Computed values

The reaction HfCl4 → HfCl3* + Cl* at a full inhibitor layer of 1,2,4-triazole (bound by triazole → C2H3N3*; 2.7 per nm²) on W (110), bare (1.48 nm² surface unit cell, gas-phase pressure of 10 Pa) was studied in transition-state theory on optB88-vdW//r2SCAN+rVV10 (remark: not checked against measurements; with estimated vibrations), where its Arrhenius activation energy E_a with the adsorbed state as initial state, T = 250 °C equals 0.11 eV, its log10 of the rate constant from the adsorbed state in s⁻¹ at 250 °C equals 12.0, its base-10 logarithm of the reverse rate coefficient in s⁻¹ at 250 °C equals 8.8 and its log10(r_fwd / s⁻¹) per site at 250 °C, reverse reaction neglected equals 4.1.
The reaction O-H* + Mo(PhEt)2 → O-Mo(PhEt)(PhEt·H)* (Mo(PhEt)2 = bis(ethylbenzene)molybdenum) on amorphous SiO₂ surface bearing 4.1 OH groups per nm² (1.45 nm² surface unit cell, gas-phase pressure of 10 Pa) was studied in transition-state theory on r2SCAN+rVV10 (remark: this method missed its lab check on sticking probabilities; a lower path may exist; an approximate top, which may be no true saddle; one patch of a glass that a learned potential made; the slab has a lower form), where its Arrhenius activation energy E_a with the adsorbed state as initial state, T = 250 °C equals 1.12 eV, its log10 of the forward prefactor in s⁻¹ at 250 °C, with the adsorbed state as the initial state equals 12.7, its log10 of the rate constant from the adsorbed state in s⁻¹ at 250 °C equals 1.9, its base-10 logarithm of the reverse rate coefficient in s⁻¹ at 250 °C equals 3.8 and its log10(r_fwd / s⁻¹) per site at 250 °C, reverse reaction neglected equals -1.8.